formula  case  theory  remark  result
hydrogen-passivated (2×1) reconstruction of the silicon (001) surface, outside the reaction site  reaction Si4H10(g) → Si2H5* + Si2H5* (dissociative adsorption) at the two atoms of one dimer (bare Si and bare Si), slab model with a 2.36 nm² lateral cell  RPBE//r²SCAN+rVV10  r2SCAN+rVV10 missed its lab check on barriers; a lower path may exist  Ea from the adsorbed state 0.61 eV; ETS − E(separated reactants) 0.95 eV; reverse reaction barrier 2.52 eV; max(Ej − Ei) over all states i and later states j of the reaction path 0.95 eV
a-SiO2 with a free-OH surface coverage of 1.4 groups/nm²  etch step (*O)3Si(OH) + HCl(g) → (*O)3SiCl + H2O(g) (HCl replacing OH), Si site, reactant r(Si-O) = 1.62, 1.64, 1.64, 1.66 Å, rupture of the 1.62 Å bond, A_cell = 1.45 nm²  HSE06-D3(BJ)//r²SCAN+rVV10 with a ωB97M-V cluster correction  r2SCAN+rVV10 missed its lab check on barriers; one patch of a glass that a learned potential made; one site of one small amorphous model; other bonds change too; the surface is metastable, as it has a lower form  Ea (from the adsorbed state) 1.26 eV; energy of the transition state with respect to the infinitely separated reactants 0.87 eV; reverse activation energy relative to the adsorbed products 1.09 eV